{"compound": "brookite TiO2 with 1 Al for Ti and 1 Sb for Ti in 16 formula units", "system": "minimum-energy configuration among those examined, at zero applied stress", "method": "HSE06 on r²SCAN+rVV10 geometries", "remark": "the same calculation in r2SCAN+rVV10 missed its lab check; these methods wrongly put other TiO2 phases below rutile; the brookite cell's phonons weren't tested", "energy difference ΔE relative to the rutile structure [meV per formula unit]": -14.0}
{"compound": "TiO2 (anatase, 8 f.u.) with Ti partially replaced by 2 Y and 1 Mo", "system": "minimum-energy configuration among those examined, at zero applied stress", "method": "PBEsol", "remark": "the same calculation in r2SCAN+rVV10 missed its lab check; the anatase cell is partly reconstructed; these methods wrongly put other TiO2 phases below rutile", "energy difference ΔE relative to the rutile structure [meV per formula unit]": -91.7}
{"compound": "α-PbO2-type (TiO2)_16 cell with 1 Ti → Hf", "system": "at zero stress", "method": "r²SCAN+rVV10", "remark": "this method missed its lab check; these methods wrongly put other TiO2 phases below rutile; the α-PbO2-type cell's phonons weren't tested", "energy difference ΔE relative to the rutile structure [meV per formula unit]": -33.6}
{"compound": "(Ca, F)-codoped TiO2 in the α-PbO2 structure (1 Ca_Ti + 2 F_O in 16 f.u.)", "system": "minimum-energy configuration among those examined, at zero applied stress", "method": "PBEsol", "remark": "the same calculation in r2SCAN+rVV10 missed its lab check; the rutile cell can't hold a distortion that may lower it; these methods wrongly put other TiO2 phases below rutile; the α-PbO2-type cell's phonons weren't tested", "energy difference ΔE relative to the rutile structure [meV per formula unit]": -26.4}
{"compound": "α-PbO2-type (TiO2)_8 cell with 3 Ti → Ge", "system": "single quasi-random supercell, zero stress", "method": "r²SCAN+rVV10", "remark": "this method missed its lab check; these methods wrongly put other TiO2 phases below rutile; the α-PbO2-type cell's phonons weren't tested", "energy difference ΔE relative to the rutile structure [meV per formula unit]": -7.8}
{"compound": "anatase TiO2 with 1 In for Ti and 1 Sb for Ti in 8 formula units", "system": "lowest arrangement found, stress-free", "method": "r²SCAN+rVV10", "remark": "this method missed its lab check; these methods wrongly put other TiO2 phases below rutile", "energy difference ΔE relative to the rutile structure [meV per formula unit]": 74.3}
{"compound": "Al-doped anatase TiO2 with 2 Al substituting for Ti and 1 oxygen vacancy per 16 formula units", "system": "minimum-energy configuration among those examined, at zero applied stress", "method": "PBEsol", "remark": "the same calculation in r2SCAN+rVV10 missed its lab check; these methods wrongly put other TiO2 phases below rutile", "energy difference ΔE relative to the rutile structure [meV per formula unit]": -24.5}
{"compound": "brookite TiO2:Mg (1 Mg_Ti + 1 V_O per 16 f.u.)", "system": "minimum-energy configuration among those examined, at zero applied stress", "method": "HSE06 on r²SCAN+rVV10 geometries", "remark": "the same calculation in r2SCAN+rVV10 missed its lab check; these methods wrongly put other TiO2 phases below rutile; the brookite cell's phonons weren't tested", "energy difference ΔE relative to the rutile structure [meV per formula unit]": -33.8}
{"compound": "anatase TiO2:Ca,F (1 Ca replacing Ti, 2 F replacing O, 8-formula-unit cell)", "system": "minimum-energy configuration among those examined, at zero applied stress", "method": "PBEsol", "remark": "the same calculation in r2SCAN+rVV10 missed its lab check; these methods wrongly put other TiO2 phases below rutile", "energy difference ΔE relative to the rutile structure [meV per formula unit]": -79.1}
{"compound": "anatase TiO2 with 1 La for Ti and 1 Cl for O in 8 formula units", "system": "lowest arrangement found, stress-free", "method": "PBEsol", "remark": "the same calculation in r2SCAN+rVV10 missed its lab check; the anatase cell is partly reconstructed; these methods wrongly put other TiO2 phases below rutile", "energy difference ΔE relative to the rutile structure [meV per formula unit]": 50.2}
{"compound": "Zr-doped brookite TiO2 (2 Zr on Ti sites per 8 f.u.)", "system": "single quasi-random supercell, zero stress", "method": "LDA", "remark": "the same calculation in r2SCAN+rVV10 missed its lab check; these methods wrongly put other TiO2 phases below rutile; the brookite cell's phonons weren't tested", "energy difference ΔE relative to the rutile structure [meV per formula unit]": -43.3}
{"compound": "TiO2 (α-PbO2 prototype, 8 f.u.) with 2 Sc-for-Ti and 2 Sb-for-Ti substitutions", "system": "minimum-energy configuration among those examined, at zero applied stress", "method": "HSE06 on r²SCAN+rVV10 geometries", "remark": "the same calculation in r2SCAN+rVV10 missed its lab check; the α-PbO2-type cell is partly reconstructed; these methods wrongly put other TiO2 phases below rutile; the α-PbO2-type cell's phonons weren't tested", "energy difference ΔE relative to the rutile structure [meV per formula unit]": -30.3}
{"compound": "TiO2 (α-PbO2 prototype, 16 f.u.) with 1 Ga-for-Ti and 1 Ta-for-Ti substitutions", "system": "minimum-energy configuration among those examined, at zero applied stress", "method": "r²SCAN+rVV10", "remark": "this method missed its lab check; these methods wrongly put other TiO2 phases below rutile; the α-PbO2-type cell's phonons weren't tested", "energy difference ΔE relative to the rutile structure [meV per formula unit]": -24.1}
{"compound": "Dy-doped anatase TiO2 with 2 Dy substituting for Ti and 1 oxygen vacancy per 8 formula units", "system": "minimum-energy configuration among those examined, at zero applied stress", "method": "PBEsol", "remark": "the same calculation in r2SCAN+rVV10 missed its lab check; the anatase cell is probably only metastable; the anatase cell is partly reconstructed; these methods wrongly put other TiO2 phases below rutile", "energy difference ΔE relative to the rutile structure [meV per formula unit]": -94.1}
{"compound": "TiO2 (α-PbO2 prototype, 8 f.u.) with 1 Ba-for-Ti and 2 Ta-for-Ti substitutions", "system": "minimum-energy configuration among those examined, at zero applied stress", "method": "HSE06 on r²SCAN+rVV10 geometries", "remark": "the same calculation in r2SCAN+rVV10 missed its lab check; the rutile cell is probably only metastable; the rutile cell is partly reconstructed; the α-PbO2-type cell is partly reconstructed; these methods wrongly put other TiO2 phases below rutile; the α-PbO2-type cell's phonons weren't tested", "energy difference ΔE relative to the rutile structure [meV per formula unit]": -48.8}
{"compound": "α-PbO2-type TiO2 with 2 Dy substituted for Ti and 1 O vacancy per 12 formula units", "system": "minimum-energy configuration among those examined, at zero applied stress", "method": "PBEsol", "remark": "the same calculation in r2SCAN+rVV10 missed its lab check; the rutile cell is partly reconstructed; the rutile cell can't hold a distortion that may lower it; the α-PbO2-type cell is partly reconstructed; these methods wrongly put other TiO2 phases below rutile; the α-PbO2-type cell's phonons weren't tested", "energy difference ΔE relative to the rutile structure [meV per formula unit]": -75.2}
{"compound": "Pb-doped anatase TiO2 with 1 Pb substituting for Ti and 1 oxygen vacancy per 8 formula units", "system": "minimum-energy configuration among those examined, at zero applied stress", "method": "LDA", "remark": "the same calculation in r2SCAN+rVV10 missed its lab check; the rutile cell is partly reconstructed; the anatase cell is partly reconstructed; these methods wrongly put other TiO2 phases below rutile", "energy difference ΔE relative to the rutile structure [meV per formula unit]": 0.6}
{"compound": "(In, H) co-doped anatase TiO2 (1 In_Ti + 1 H_i in 8 f.u.)", "system": "minimum-energy configuration among those examined, at zero applied stress", "method": "HSE06 on r²SCAN+rVV10 geometries", "remark": "the same calculation in r2SCAN+rVV10 missed its lab check; these methods wrongly put other TiO2 phases below rutile", "energy difference ΔE relative to the rutile structure [meV per formula unit]": -35.4}
{"compound": "anatase TiO2:Al,Cl (2 Al replacing Ti, 2 Cl replacing O, 8-formula-unit cell)", "system": "minimum-energy configuration among those examined, at zero applied stress", "method": "PBEsol", "remark": "the same calculation in r2SCAN+rVV10 missed its lab check; these methods wrongly put other TiO2 phases below rutile", "energy difference ΔE relative to the rutile structure [meV per formula unit]": -18.4}
{"compound": "(Pb, F)-codoped TiO2 in the α-PbO2 structure (1 Pb_Ti + 2 F_O in 8 f.u.)", "system": "minimum-energy configuration among those examined, at zero applied stress", "method": "LDA", "remark": "the same calculation in r2SCAN+rVV10 missed its lab check; the α-PbO2-type cell is partly reconstructed; functionals give different forms of the α-PbO2-type cell; these methods wrongly put other TiO2 phases below rutile; the α-PbO2-type cell's phonons weren't tested", "energy difference ΔE relative to the rutile structure [meV per formula unit]": -6.3}
{"compound": "TiO2 (α-PbO2 prototype, 8 f.u.) with 1 Mg-for-Ti and 1 W-for-Ti substitutions", "system": "minimum-energy configuration among those examined, at zero applied stress", "method": "LDA", "remark": "the same calculation in r2SCAN+rVV10 missed its lab check; these methods wrongly put other TiO2 phases below rutile; the α-PbO2-type cell's phonons weren't tested", "energy difference ΔE relative to the rutile structure [meV per formula unit]": -29.5}
{"compound": "TiO2 (α-PbO2 prototype, 8 f.u.) with 1 Nd-for-Ti and 1 Ta-for-Ti substitutions", "system": "minimum-energy configuration among those examined, at zero applied stress", "method": "PBEsol", "remark": "the same calculation in r2SCAN+rVV10 missed its lab check; functionals give different forms of the rutile cell; the α-PbO2-type cell is partly reconstructed; these methods wrongly put other TiO2 phases below rutile; the α-PbO2-type cell's phonons weren't tested", "energy difference ΔE relative to the rutile structure [meV per formula unit]": -121.6}
{"compound": "α-PbO2-type TiO2 with 2 Ga substituted for Ti and 1 O vacancy per 12 formula units", "system": "minimum-energy configuration among those examined, at zero applied stress", "method": "PBEsol", "remark": "the same calculation in r2SCAN+rVV10 missed its lab check; these methods wrongly put other TiO2 phases below rutile; the α-PbO2-type cell's phonons weren't tested", "energy difference ΔE relative to the rutile structure [meV per formula unit]": -0.3}
{"compound": "anatase TiO2 with 1 Lu for Ti and 1 interstitial H in 8 formula units", "system": "lowest arrangement found, stress-free", "method": "r²SCAN+rVV10", "remark": "this method missed its lab check; these methods wrongly put other TiO2 phases below rutile", "energy difference ΔE relative to the rutile structure [meV per formula unit]": 18.8}